Calculated properties

MgY2Se3 (space group I4/mmm), (110) surface, 11.2 Å film | HSE12s | density of states within about 0.2 eV of the Fermi level 0.347 states/eV per atom
Fe5Ni3PdPt (space group Amm2), (010) surface plane, t_film = 5.4 Å | DFT-PBEsol | density of states within about 0.2 eV of the Fermi level 0.964 states/eV per atom | largest spin moment on one atom 3.089 μB
CrIr5 (space group Cmmm), (010) surface plane, t_film = 5.7 Å | DFT-PBEsol | density of states within about 0.2 eV of the Fermi level 1.093 states/eV per atom | spin polarisation near the Fermi level 15.96 % | largest spin moment on one atom 0.879 μB
MoV4, slab cut parallel to the (0001) plane, t_film ≈ 9 Å, surface ∥ parent {111}_cubic, outermost V → Ti | DFT-r2SCAN (remark: doubtful) | density of states within about 0.2 eV of the Fermi level 0.891 states/eV per atom | spin polarisation near the Fermi level 14.01 % | largest spin moment on one atom 1.171 μB
Rh2CoSe6, (100) film, about 9 Å thick (on the ordered crystal's own axes) | DFT-HSE06 (remark: doubtful: the average over energy may be far from the value at the Fermi level itself, and can even change the other way) | density of states within about 0.2 eV of the Fermi level 0.559 states/eV per atom
ordered ZrIn0.5Al0.5 (space group I-4m2), (100) surface plane, t_film = 6.2 Å | BLYP | density of states within about 0.2 eV of the Fermi level 0.988 states/eV per atom
HfMoNb2 (space group P4/mmm), (110) surface plane, t_film = 9.1 Å | DFT-r2SCAN | density of states within about 0.2 eV of the Fermi level 0.891 states/eV per atom
LiO2Yb, slab cut parallel to the (001) plane, ~7 Å thick, outermost Yb replaced by Y | DFT-PBEsol (remark: 4f levels left out) | density of states within about 0.2 eV of the Fermi level 1.223 states/eV per atom
As2CuPd7 (space group I4/mmm) | DFT-PBEsol | density of states within about 0.2 eV of the Fermi level 0.462 states/eV per atom | shear modulus (Hill average) 49.94 GPa | Young's modulus (Hill average) 136.6 GPa | elastic constant C11 225.1 GPa | elastic constant C12 139.7 GPa | elastic constant C13 152.3 GPa
OV (space group P4/nmm), (001) surface plane, t_film = 8.9 Å | LDA+SOC | density of states within about 0.2 eV of the Fermi level 0.935 states/eV per atom | largest spin moment on one atom 0.778 μB | largest orbital moment on one atom, in size 0.003 μB
CuSc3 (space group Immm) | HISS | density of states within about 0.2 eV of the Fermi level 0.671 states/eV per atom | mean Fermi velocity 3.852 10⁵ m/s
AuBi, slab cut parallel to the (001) plane, ~12 Å thick, outermost Au replaced by Pd | DFT-PBEsol (remark: doubtful) | density of states within about 0.2 eV of the Fermi level 0.578 states/eV per atom